{"formula": "monoclinic Na4AgPbBi2", "sg": "Pm", "xc": "r2SCAN+rVV10", "maximum plasma frequency [eV]": 3.29, "plasma frequency ratio (largest/intermediate)": 2.9}
{"formula": "tetragonal ZrNi4P2", "sg": "P42/mnm", "xc": "r2SCAN+rVV10", "maximum plasma frequency [eV]": 3.51, "plasma frequency ratio (largest/intermediate)": 1.1}
{"formula": "orthorhombic Sc3NiC4", "sg": "Immm", "xc": "r2SCAN+rVV10", "maximum plasma frequency [eV]": 3.35, "plasma frequency ratio (largest/intermediate)": 1.3}
{"formula": "CsKNi3As3", "sg": "Amm2", "xc": "r2SCAN+rVV10", "maximum plasma frequency [eV]": 4.73, "plasma frequency ratio (largest/intermediate)": 5.0}
{"formula": "La4B2N5", "sg": "C2/m", "xc": "r2SCAN+rVV10", "maximum plasma frequency [eV]": 2.80, "plasma frequency ratio (largest/intermediate)": 1.6}
{"formula": "monoclinic AgTi4S8", "sg": "P2/m", "xc": "r2SCAN+rVV10", "maximum plasma frequency [eV]": 2.68, "plasma frequency ratio (largest/intermediate)": 1.0}
{"formula": "orthorhombic LiBaGe2", "sg": "Pnma", "xc": "r2SCAN+rVV10", "maximum plasma frequency [eV]": 3.62, "plasma frequency ratio (largest/intermediate)": 1.1}
{"formula": "orthorhombic ThIr2PtB2", "sg": "Cmmm", "xc": "r2SCAN+rVV10", "maximum plasma frequency [eV]": 8.25, "plasma frequency ratio (largest/intermediate)": 2.3}
{"formula": "tetragonal La4H11", "sg": "I4/mmm", "xc": "r2SCAN+rVV10", "maximum plasma frequency [eV]": 2.37, "plasma frequency ratio (largest/intermediate)": 1.1}
{"formula": "monoclinic Li6GeSi", "sg": "P21/m", "xc": "r2SCAN+rVV10", "maximum plasma frequency [eV]": 4.35, "plasma frequency ratio (largest/intermediate)": 2.5}
{"formula": "hexagonal KMo6S6", "sg": "P-6", "xc": "r2SCAN+rVV10", "maximum plasma frequency [eV]": 3.20, "plasma frequency ratio (largest/intermediate)": 10.1}
{"formula": "tetragonal YNi4As2", "sg": "P42/mnm", "xc": "r2SCAN+rVV10", "maximum plasma frequency [eV]": 3.52, "plasma frequency ratio (largest/intermediate)": 1.5}
{"formula": "orthorhombic PtTaTe5", "sg": "Cmcm", "xc": "r2SCAN+rVV10", "maximum plasma frequency [eV]": 4.22, "plasma frequency ratio (largest/intermediate)": 1.4}
{"formula": "ZrNiGa", "sg": "P-62m", "xc": "r2SCAN+rVV10", "maximum plasma frequency [eV]": 4.83, "plasma frequency ratio (largest/intermediate)": 5.3}